α-cristobalite SiO$_2$(101) surface with 4.9 single silanols/nm², etch step (*NH)(*O)2SiF + HF(g) + H2O(g) → (*NH)(*O)SiF2 + *OH + H2O(g) (HF breaking the Si-O back bond, with H2O as the proton's relay; NH in place of one of the site's O neighbours), 1.63 nm² surface cell
functional: r2SCAN+rVV10
energy of the highest occupied state of the initial slab, referenced to vacuum: -7.45 eV
E$_{LUMO}$ − E$_{vac}$ of the slab before reaction: -1.46 eV
highest occupied energy level of the slab relative to vacuum after the reaction step and removal of any gaseous product: -7.60 eV
E$_{LUMO}$ of the reacted slab (E$_{vac}$ = 0, any gas product removed): -1.53 eV

reaction of adsorbed cyclo[C(CHC)CHCHCHCHCH] with adsorbed O to adsorbed cyclo[C(CHC)CHCCHCHCH] and OH on Ru(0001)
functional: RPBE//rev-vdW-DF2
remark: not checked against measurements
ΔE$_{rxn}$ (species adsorbed separately): 1.04 eV

V_O in low-density a-InGaZnO$_4$ (5.24 g/cm³), model 8 (168 atoms/cell), Fermi level at E$_C$, reservoir ½O$_2$
functional: HISS
remark: a learned potential made the glass; not checked against measurements
E$_f$ at the most stable site (q = +2): 3.59 eV